Computed values

Within RPBE-D3//r2SCAN+rVV10, Si2Cl6 adsorbed on the clean p(2×2) Si0.5Ge0.5(100) surface with buckled dimers (coverage 0.82 per nm², reacted: split into Si2Cl5 (on Ge) and Cl (on Si), 1 Si-Cl bond opened) (remark: the same calculation in r2SCAN+rVV10 missed its lab check; one random arrangement of the alloy; other products may be lower) is found to have a reactive adsorption energy from the gas (negative if exothermic) of -2.04 eV.
the reaction SiH3CH3* → CH3* + SiH3* on Co/Si-terminated CoSi(100) precovered with 3.2 Me-amd per nm² (1.56 nm² cell, Me-amd: N,N'-dimethylacetamidinate) was studied in rev-vdW-DF2 (remark: this method missed its lab check on clean surfaces' barriers; the layer has a lower arrangement that the search missed; the clean surface was searched harder than the layer; the clean surface's cell may differ in width; the clean surface's value is doubtful), where its ΔE_TS relative to the clean surface (gas-phase reference for both) equals 1.12 eV.
Ge at the Ru(0001)/β-Si3N4(0001) coincidence interface (areal solute density 1/1.58 nm⁻², commensurate 25:3 surface cells, θ = 30°, ε(Si3N4) = 2.6%, 2.6%) was studied in GGA-PBEsol (remark: the same calculation in r2SCAN missed its lab check; an idealized interface, with no sites tried inside the Si3N4; the fracture surfaces are metastable), where its Rice-Wang ΔW_sep per solute, solute retained on the cleaved Ru surface (< 0 embrittling) equals -0.46 eV.
The etch step (*N)2(*NH)SiF + HF(g) → (*N)2SiF2···*NH2 (HF adding across the Si-N back bond (to *NH)) on amorphous Si3N4 terminated with 4.3 F atoms and 4.3 NH groups per nm² (initial Si coordination: F 1.59, N 1.69, N 1.80, N 1.84 Å, cell area 1.16 nm²) was studied in rev-vdW-DF2//r2SCAN+rVV10 (remark: not checked against measurements; one patch of a glass that a learned potential made; one site of one small amorphous model; the surface is metastable, as it has a lower form), where its binding energy of the reactant to the surface (negative if bound) equals -0.47 eV.
An N atom (bonded to 4 Ga at 1.95 to 2.00 Å; 3.1 Å from the defect's centre; 6.2 Å into the GaN from the interface at the N face (000-1) of GaN) at an N vacancy (charge 0; spin moment 1 μB; 6.2 Å into the GaN from the interface at the N face (000-1) of GaN) in a stack of Al0.25Ga0.75N grown pseudomorphically on GaN(0001) was studied in HSE06 ΔSCF (remark: atoms' shifts narrowly missed their lab check; one small model of the interface; the alloy is an ordered stand-in; the mean of any spin-split line), where its N 1s binding energy shift with respect to the same atom without the defect equals 0.00 eV.
Within r2SCAN on HSE06 geometries, the tellurium-boron pair (Te_Si–B_Si) in c-elemental silicon (charge 0, spin 1/2, about Cs symmetry, nucleus: B with 3 Si at 2.07 Å and 1 Te at 2.40 Å, part of the defect, 4.24 Å from the atom with the most spin) (remark: the cell is far too small for this state; sensitive to the k-mesh) is found to have a C_Q(¹¹B) of 2.42 MHz and a local spin population from Voronoi analysis of 0.050 electrons.
Bi on Y's site in cubic Y2O3 in Ia-3 (charge +2, on the Y site with 6 O at 2.28 Å, atom: Y with 6 O at 2.21 to 2.42 Å, 3.6 Å from the defect) was studied in PBEsol ΔSCF on r2SCAN geometries (remark: such values missed their lab check, which had only other elements), where its Y 3d binding energy shift with respect to the corresponding site in the pristine bulk equals 0.64 eV and its Y 3d core-level binding energy shift relative to the average over Y sites in the perfect crystal equals 0.62 eV.
Pb segregant at the N-terminated Cu(111)/TiN(111) coincidence interface (areal solute density 1/0.66 nm⁻², commensurate 4:3 surface cells, θ = 30°, ε(TiN) = -2.4%, -2.4%) was studied in RPBE (remark: not checked against measurements; an idealized interface, with no sites tried inside the TiN), where its lowest segregation energy, referenced to a substitutional site in bulk Cu (negative values favour segregation) equals 0.00 eV.
The band of the O-H stretch of weakly hydrogen-bonded OH bonded to Si (one mode per cell) at the reacting site before the step O-HfCl3* + H → O-HfCl2* + HCl (earlier: HfCl4 binds at O-H and loses Cl as HCl) on Q³ α-cristobalite SiO2(101) surface (4.9 SiOH nm⁻²) (1.6 nm² supercell) was studied in rev-vdW-DF2 (remark: such values missed their lab check in r2SCAN+rVV10), where its ν̃_harm equals 3648 1/cm.
one additional B atom incorporated in an amorphous Ti35Al15N50 matrix (in one cell, at the highest saddle of the easiest endless path, with nearby atoms N 1.43, N 1.44, Ti 2.23, Ti 2.33, Ti 2.53 Å away) was studied in r²SCAN (remark: a learned potential made the glass), where its imaginary mode frequency of B, lowest of three, host atoms frozen equals 148 1/cm, its ν_2 of B (fixed host, ν_1 ≤ ν_2 ≤ ν_3) equals 587 1/cm and its highest of the three B vibrational frequencies with host atoms fixed equals 1014 1/cm.
Within optB88-vdW//rev-vdW-DF2, adsorbed AlH(CH3)2 → adsorbed Al(CH3)2 + adsorbed H on θ-CuAl2(101) with Al/Cu termination (remark: the same calculation in rev-vdW-DF2 missed its lab check; it probably has a faster way to split) is found to have an E_a from the adsorbed reactant of 0.13 eV and a transition-state energy relative to the gas-phase reactant of -1.25 eV.
Within RPBE on r2SCAN geometries, Sb migration by the vacancy mechanism in Ru in P63/mmc (on Ru's site, paired with a vacancy of Ru) (remark: the same calculation in r2SCAN missed its lab check on differences between solutes) is found to have an E_a for diffusion, equilibrium c_v of 4.32 eV and an activation energy of diffusion at a fixed vacancy concentration of 1.67 eV.
Within harmonic transition-state theory on r2SCAN+rVV10//rev-vdW-DF2, ZrF* decomposition to Zr* + F* on Si-terminated ZrSi2(021) (axis convention c < a < b) (remark: the same calculation in rev-vdW-DF2 missed its lab check on barriers) is found to have a log10 of the forward rate coefficient in s⁻¹ at 200 °C of -6.3, a log10 of the forward rate coefficient in s⁻¹ at 300 °C of -3.1, a log10 of the forward rate coefficient in s⁻¹ at 400 °C of -0.8 and a log10 k_b (s⁻¹ per site, unit coverages) at 300 °C of 5.1.
the protolytic elimination of HF from NbH2F3 + H2 to form NbH3F2 in the gas phase was studied in ωB97M-V//ωB97X-D3(BJ) (remark: this method missed its lab check on activation energies), where its enthalpy barrier at 298 K with respect to the free reactants on the singlet potential energy surface equals 118.4 kJ mol⁻¹.
Within rev-vdW-DF2, SiH3CH3* on Si-terminated Mo3Si(110) precovered with 8.9 Si*/nm² (1.35 nm² surface supercell) is found to have a carbon–hydrogen bond length in the adsorbate of 1.10 Å, a carbon–silicon bond length in the adsorbate of 1.88 Å and a longest silicon-hydrogen bond length in the adsorbate of 1.50 Å.
An ordered monolayer of the thiol C18H38S (R-SH → RS* + ½ H2, R = octadecyl) on bare θ-TaN(0001), ending in Ta was studied in optB88-vdW on rev-vdW-DF2 geometries (remark: not checked against measurements; the uncoated surface has a lower, rebuilt form; a small difference, which magnifies errors), where its ΔE per added molecule (3.84 → 4.48 molecules/nm², ΔE < 0 favorable) equals -5.1 eV and its ΔE per added molecule (4.48 → 5.38 molecules/nm², ΔE < 0 favorable) equals -3.4 eV.
Within DD-PBE0 on HSE06 geometries, a nickel-on-lanthanum substitution in hexagonal lanthanum(III) oxide (charge -2, spin 1/2, about C1 symmetry, nucleus: La with 7 O at 2.37 to 2.75 Å, 4.63 Å from the atom with the most spin) (remark: hardly checked against measurements for such a metal; the isotropic part lacks core polarization) is found to have an isotropic hyperfine constant a_iso of ¹³⁹La of 13.7 MHz and an anisotropic ¹³⁹La hyperfine coupling constant b (A∥ = a + 2b) of 2.01 MHz.
Within r2SCAN on HSE06 geometries, Mg on Al's site next to Zn on Al's site in alpha-Al2O3 in R-3c (charge +1, spin 3/2, about C1 symmetry, nucleus: Zn with 5 O at 1.90 to 2.07 Å, part of the defect, 5.62 Å from the atom with the most spin) (remark: the isotropic part lacks core polarization) is found to have an isotropic hyperfine coupling constant of ⁶⁷Zn of -27.8 MHz and a b(⁶⁷Zn) (hyperfine convention A∥ = a + 2b) of -3.79 MHz.
A C atom (in C11H10Co2O5; bonded to O and Co, and to 3 Co of the surface; one of 3 alike) of the adsorbed product of the step CCTBA → CO* + C11H10Co2O5* (CCTBA dissociates at its Co-C bond) on pristine Co(0001) (adsorbed at a surface density of 1.19 × 10¹⁴ per cm²) was studied in PBEsol ΔSCF on r2SCAN+rVV10 geometries (remark: its lab check passed, but had no case like this; the product may have lower forms), where its E_B(C 1s) (E_F = 0, calibrated to one experimental line) equals 285.64 eV.
Within r2SCAN ΔSCF on r2SCAN+rVV10 geometries, an O atom (bonded to H and C, and to Zr of the surface; donating an H bond to O) of intact adsorbed BuOH on OH-terminated m-ZrO2(-111) (4.5 bridging OH nm⁻²) (adsorbed at a surface density of 0.75 × 10¹⁴ per cm²) (remark: its lab check passed, but had no case like this; a bond of the surface opens) is found to have an E_B(O 1s) (adsorbate-free surface E_vac = 0, calibrated to one experimental line) of 537.13 eV, a XPS chemical shift of O 1s from the substrate component of 2.47 eV, an O 1s core-level shift excluding final-state screening, relative to the same line of the substrate of 1.31 eV and a core-hole screening contribution to the O 1s BE shift relative to the substrate signal of 1.16 eV.
the surface reaction TaCl5_ad → TaCl4_ad + Cl_ad on Al-terminated Al3Ta(110) in the presence of 17.2 coadsorbed H per nm² (1.4 nm² surface supercell) was studied in RPBE//rev-vdW-DF2 (remark: the surface itself rearranges; the search may have missed a lower arrangement of the layer; may include a further rebuilding of the surface; it binds differently on the clean surface), where its ΔE_TS relative to the clean surface (gas-phase reference for both) equals 0.38 eV.
The band of the bend of OH bonded to Ga (one mode per cell) at the reacting site after the step O-H* + O-AlCl2* → (O)2AlCl* + HCl (earlier: AlCl3 monomer binds at O-H and loses Cl as HCl) on amorphous InGaZnO4 with 6.9 OH/nm² (1.2 nm² supercell) was studied in GGA-PBEsol (remark: such values missed their lab check in r2SCAN+rVV10; one small patch, and a learned potential made the glass; other bonds also changed, which the equation doesn't show; the product may have lower forms), where its ν̃_harm equals 825 1/cm.
Within BEEF-vdW on rev-vdW-DF2 geometries, an ordered monolayer of the carboxylic acid C11H5F17O2 (R-COOH → RCOO* + ½ H2, R = 1H,1H,2H,2H-perfluorodecyl) on bare Ag(111) (remark: not checked against measurements; a small difference, which magnifies errors) is found to have a ΔE per added molecule (2.32 → 2.78 molecules/nm², ΔE < 0 favorable) of -2.2 eV and a ΔE per added molecule (2.78 → 3.47 molecules/nm², ΔE < 0 favorable) of -1.3 eV.
Within LAK on r2SCAN geometries, an H atom (of a hydroxyl; nearest O at 0.969 and 2.34 Å; its O has Ga at 1.87 Å (which has 4 O), Ga at 1.99 Å (5 O)) at interstitial H (charge +1; as a hydroxyl; nearest metals Ga at 2.4 Å, Ga at 2.5 Å, Ga at 2.6 Å, Ga at 3.0 Å and Ga at 3.4 Å) in amorphous In-Ga oxide (In:Ga = 1:5) (remark: such values missed their lab check, which had only other elements; a learned potential made the glass) is found to have a ²H quadrupole coupling C_Q (eQV_zz/h) of 0.285 MHz and an asymmetry parameter η of the electric field gradient tensor of 0.06.
Within DLPNO-CCSD(T)/CBS//B3LYP-D4 plus ωB97M-V/SMD solvation with no outer waters and a literature proton hydration energy, the aqueous equilibrium [TeF(OH)3(H2O)] ⇌ [TeOF(OH)2]⁻ + H2O + H⁺ (remark: the same calculation in ωB97M-V/SMD missed its lab check; the method's mean absolute error on like measurements is 4.4 log units) is found to have a −log₁₀ K_a (T = 25 °C) of 5.3.
the aqueous-phase hydrolysis of the Ge-O linkage by H3O⁺ in the Ge(OH)3-OGe(OH)3 cluster representing GeO2 (4 extra explicit H2O, [etchant] = 1 M, associative alternative to the lowest pathway found) was studied in ωB97M-V/C-PCM//B3LYP-D4 (remark: this method missed its lab check; probably too high, as the hydronium must stay beside the bond), where its Gibbs energy of activation at 25 °C taken as the largest increase from the reactants or any preceding minimum equals 55.2 kJ mol⁻¹.
Al-O scission by HOAc (aqueous, Al2O3 modeled as the cluster Al(OH)2(H2O)-OAl(OH)2(H2O)) (pathway with the entering group first bound to the metal, at 1 M etchant with 3 more explicit waters) was studied in ωB97M-V/SMD//B3LYP-D4 (remark: this method missed its lab check; includes the metal's uptake of water; the metal may hold too few waters; forms with a further bridge, which can be much lower, were left out), where its electronic energy of the reactant complex relative to the isolated reactants equals -112.1 kJ mol⁻¹, its electronic energy of transition state 1 (aluminum–oxygen bond formation) referenced to the infinitely separated reactants equals -96.1 kJ mol⁻¹, its relative electronic energy of TS2 (Al-O scission, separated reactants as zero) equals -73.9 kJ mol⁻¹ and its E_elec(PC) rel. to isolated reactants equals -109.3 kJ mol⁻¹.
Ga in solid solution in rhodium aluminide (RhAl) in Pm-3m (element-rich limits at μ_i = μ_i(pure element) or where a vacancy formation energy reaches zero, other compounds neglected) was studied in optB86b-vdW on r2SCAN geometries (remark: the same calculation in r2SCAN missed its lab check; this route is in doubt), where its equilibrium activation energy for diffusion by the Rh vacancy mechanism, relative to its most stable site (Rh-rich limit) equals 9.04 eV and its equilibrium E_a for Rh-vacancy-assisted diffusion from the ground-state site, Al-rich equals 3.84 eV.
Within PBEsol at r2SCAN's lattice, the sulfur-nitrogen pair (S_O–N_O) in wurtzite zinc(II) oxide in P63mc (charge -1, C1 symmetry, local vibrational mode: the 2nd highest of 4) (remark: its lab check passed, but had no case like this) is found to have a ν_harm of 624 1/cm.
SiH2(NEt2)2 adsorbed on hydroxylated bixbyite In2O3(111), with 3.4 bridging OH per nm² (molecular adsorption, coverage 0.56 nm⁻²) was studied in RPBE-D3//r2SCAN+rVV10 (remark: not checked against measurements; at best metastable, as a reacted form is lower in r2SCAN+rVV10; a bond of the surface opens), where its adsorption energy E_ads (negative = exothermic) equals -1.05 eV.
Within r2SCAN molecular dynamics, the recoil ejection of Cl from the surface of pristine Cu(110) after an uptake of 16.7 Cl atoms nm⁻² (5.866 eV primary knock-on atom Cl, 2.61 Å deeper than the outermost atom, 2 Cl–Cu bonds to the slab, directed along the normal toward vacuum, 0.72 nm² cell, 0 K, one simulation) is found to have an outward z-displacement of Cl at time 9.37 fs of 0.52 Å, an outward z-displacement of Cl at time 19.5 fs of 1.05 Å, an outward z-displacement of Cl at time 29.69 fs of 1.57 Å, an outward z-displacement of Cl at time 40.27 fs of 2.08 Å, an outward z-displacement of Cl at time 49.9 fs of 2.51 Å and an outward z-displacement of Cl at time 62.9 fs of 3.04 Å.
Within transition-state theory with Eckart tunneling on r2SCAN-D4//ωB97X-D3(BJ), the gas-phase ligand transfer Ir(acac)(CO)2 + TiCl4 -> IrCl(CO)2 + Ti(acac)Cl3 (acac: acetylacetonate) (remark: not checked against measurements) is found to have a log10 of the high-pressure-limit rate constant (cm³ molecule⁻¹ s⁻¹) at 100 °C of -19.0, a log10 of the high-pressure-limit rate constant (cm³ molecule⁻¹ s⁻¹) at 200 °C of -18.3, a log10 of the high-pressure-limit rate constant (cm³ molecule⁻¹ s⁻¹) at 300 °C of -17.7 and a log10 of the high-pressure-limit rate constant (cm³ molecule⁻¹ s⁻¹) at 400 °C of -17.3.